compound & space group & system & functional & calculated VBM–CBM gap [eV] \\
\hline
Al2TaNbO8 & C222, orthorhombic & under 3 GPa pressure & HSE06@PBE & 3.82 \\